formula & case & method & remark & axial ⁹¹Zr hyperfine coupling b (A∥ = a + 2b) [MHz] \\
\hline
monoclinic ZrO$_{2}$ & silicon replacing zirconium complexed with a native oxygen interstitial, charge +1, spin 1/2, about C1 symmetry, nucleus: Zr with 7 O at 2.06 to 2.25 Å, 3.01 Å from the atom with the most spin & DD-PBE0 on HSE06 geometries & the isotropic part lacks core polarization & -2.12 \\